Computed values

When tetragonal ZrIn (P4/mmm, tetragonal) is calculated with r²SCAN, the 300 K resistivity of 8-nm-wide square nanowires calculated with the r²SCAN functional is 19.1 μΩ cm. When tetragonal ScHf2Sb (P4_2/mmc, tetragonal) is calculated with r²SCAN, the 300 K resistivity of 8-nm-wide square nanowires calculated with the r²SCAN functional is 65.9 μΩ cm. We ran r²SCAN on tetragonal RuCu2Zn5 (I4/mmm, tetragonal) and found that its 300 K resistivity of 8-nm-wide square nanowires calculated with the r²SCAN functional is 30.7 μΩ cm. We ran r²SCAN on monoclinic Ca4Cu (C2/m, monoclinic) and found that its 300 K resistivity of 8-nm-wide square nanowires calculated with the r²SCAN functional is 26.9 μΩ cm. When orthorhombic La2CuGa (Amm2, orthorhombic) is calculated with r²SCAN, the 300 K resistivity of 8-nm-wide square nanowires calculated with the r²SCAN functional is 98.7 μΩ cm. When tetragonal La4Zn2O (I4/mmm, tetragonal) is calculated with r²SCAN, the 300 K resistivity of 8-nm-wide square nanowires calculated with the r²SCAN functional is 82.5 μΩ cm. We ran r²SCAN on orthorhombic Ag6ZnSn (Pmm2, orthorhombic) and found that its 300 K resistivity of 8-nm-wide square nanowires calculated with the r²SCAN functional is 17.6 μΩ cm. We ran r²SCAN on orthorhombic SrCaZn3 (Cmcm, orthorhombic) and found that its 300 K resistivity of 8-nm-wide square nanowires calculated with the r²SCAN functional is 28.9 μΩ cm. We ran r²SCAN on La3Pd5 (Cmcm) and found that its 300 K resistivity of 8-nm-wide square nanowires calculated with the r²SCAN functional is 94.8 μΩ cm. We ran r²SCAN on rhombohedral Zr3Ta2C5 (R-3m, rhombohedral) and found that its 300 K resistivity of 8-nm-wide square nanowires calculated with the r²SCAN functional is 42.6 μΩ cm. When tetragonal W2Si (I4/mcm, tetragonal) is calculated with r²SCAN, the 300 K resistivity of 8-nm-wide square nanowires calculated with the r²SCAN functional is 21.9 μΩ cm. When orthorhombic La3Mg7Tl4 (Immm, orthorhombic) is calculated with r²SCAN, the 300 K resistivity of 8-nm-wide square nanowires calculated with the r²SCAN functional is 62.2 μΩ cm. We ran r²SCAN on orthorhombic Hf4ZnN2 (Cmcm, orthorhombic) and found that its 300 K resistivity of 8-nm-wide square nanowires calculated with the r²SCAN functional is 26.5 μΩ cm. When Pd5InTe (P4/mmm) is calculated with r²SCAN, the 300 K resistivity of 8-nm-wide square nanowires calculated with the r²SCAN functional is 42.2 μΩ cm. When rhombohedral Sn4As3 (R-3m, rhombohedral) is calculated with r²SCAN, the 300 K resistivity of 8-nm-wide square nanowires calculated with the r²SCAN functional is 35.3 μΩ cm. When orthorhombic HfRh2 (Pnma, orthorhombic) is calculated with r²SCAN, the 300 K resistivity of 8-nm-wide square nanowires calculated with the r²SCAN functional is 62.7 μΩ cm. When orthorhombic ZrTi2Ni (Cmcm, orthorhombic) is calculated with r²SCAN, the 300 K resistivity of 8-nm-wide square nanowires calculated with the r²SCAN functional is 53.6 μΩ cm. When IrTe2 (P-3m1) is calculated with r²SCAN, the 300 K resistivity of 8-nm-wide square nanowires calculated with the r²SCAN functional is 52.6 μΩ cm. When cubic Nb2Ru6B (Fm-3m, cubic) is calculated with r²SCAN, the 300 K resistivity of 8-nm-wide square nanowires calculated with the r²SCAN functional is 32.8 μΩ cm. When rhombohedral ordered Hf0.5Zr0.5N (R-3m, rhombohedral) is calculated with r²SCAN, the 300 K resistivity of 8-nm-wide square nanowires calculated with the r²SCAN functional is 26.4 μΩ cm. We ran r²SCAN on Sr2CaGe2N2 (P21/m) and found that its 300 K resistivity of 8-nm-wide square nanowires calculated with the r²SCAN functional is 16.5 μΩ cm.